First-principles data

We ran PBE on Si_C (next to 3 Hf and 3 W) in Hf3WAl2C2 [P3m1] (1 out of 8) and found that its density of states within about 0.4 eV of the Fermi energy is 0.332 states/eV per atom.
We ran PBE on a neutral Se vacancy (next to 6 Pb) in Pb2SnSe3 [P-3m1] (24-atom cell, from the pure elements) (remark: doubtful: it includes the strain energy of another functional's geometry) and found that its E_f is 1.81 eV.
We ran PBE on the (001) surface of Ta2NbSi6 [C222] (19.8 Å film) and found that its E_vac − EF is 4.21 eV.
When the (11-20) surface of BiP [R3m] (12.2 Å film) is calculated with SCAN, the ionization energy is 4.62 eV.
When AgCuCl2 [P3m1] is calculated with PBE+rVV10L, the calculated energy band gap is 0.35 eV.
We ran HSE06@PBE on the silicon (111) surface (hydrogen-terminated film, 6.3 Å thick) and found that its conduction band minimum below the vacuum level is 3.23 eV.
When the (10-10) surface of IrTe2 [P-3m1] (6.8 Å film) is calculated with optB88-vdW, the density of states within about 0.2 eV of the Fermi energy is 0.420 states/eV per atom.
When the MoSn2 (0001) surface [P6222] (film 4.9 angstroms in thickness) is calculated with MACE-MPA-0 (machine-learned potential), the surface energy σ is 0.89 J m-2.
We ran HSE06@PBE on the (11-20) surface of Cd2SSe [P3m1] (8.4 Å film) and found that its ionization energy is 6.57 eV.
When a neutral Li interstitial in InAl5As6 [P1] (24-atom cell, from the pure elements) is calculated with PBE (remark: doubtful: it includes the strain energy of another functional's geometry), the E_f is 0.46 eV.
We ran rSCAN on the (11-20) surface of AgAuSSe [R3m] (8.0 Å film) and found that its density of states within about 0.2 eV of the Fermi energy is 0.501 states/eV per atom.
We ran PBE on the BaCaF4 (11-20) surface [R-3m] (film 8.4 angstroms in thickness) and found that its ionization energy is 6.46 eV.
When Cu3VSeS3 [R3m] is calculated with LDA, the electron band mass is 1.52 m0.
We ran PBE on the (010) surface of FeTeS [P21/c] (8.9 Å film) (remark: doubtful) and found that its E_vac − EF is 4.63 eV.
We ran PBEsol on Au4Ag [R-3m] and found that its lattice parameter along the a axis is 2.887 Å, its cell parameter along the c axis is 35.18 Å, its theoretical density is 17.57 g/cc, its average distance from each atom to its closest neighbor is 2.868 Å and its shortest nearest-neighbor distance is 2.858 Å.
We ran PET-OMat-S (machine-learned potential) on In substituting for Si in MnSiN2 [Pna21] (1 in 8) and found that its substitutional energy is 3.43 eV.
When the TiNbN2 (001) surface [I41/amd] (film 6.4 angstroms in thickness) is calculated with LDA, the density of states within about 0.2 eV of the Fermi energy is 0.529 states/eV per atom.
We ran PET-MAD-S 1.6 (machine-learned potential) on Y2Sc3N5 [Immm] and found that its atomic volume is 12.7 A^3/atom.
When the PdAu (110) surface [P4/nmm] (film 8.1 angstroms in thickness) is calculated with r2SCAN, the calculated energy band gap is 0.00 eV.
When CoAl6 [Immm] is calculated with PBE, the bulk modulus is 100 GPa.
When Fe_Nb in NbWS4 [R3m] (1 out of 4) is calculated with vdW-DF-cx (remark: doubtful), the density of states within about 0.4 eV of the Fermi energy is 0.143 states/eV per atom.
When Sb_Te (site 1 of 8) in WMo3Te8 [Pm] (12.5% Sb doping) is calculated with PBE+D3(BJ), the density of states within about 0.4 eV of the Fermi energy is 0.341 states/eV per atom.
When the zincblende gallium nitride (110) surface (film 11.3 angstroms in thickness) is calculated with WC, the conduction band minimum below the vacuum level is 4.10 eV. In the lab, GaN (P63mc) shows an electron affinity of 4.1 eV (n-type).
We ran PBE on a neutral Sn vacancy (site 1 of 2) in Sn3SiO8 [C2/m] (36-atom cell) and found that its total spin magnetic moment of the cell is 3.998 μ_B and its maximum spin magnetic moment on a single atom is 0.547 μ_B.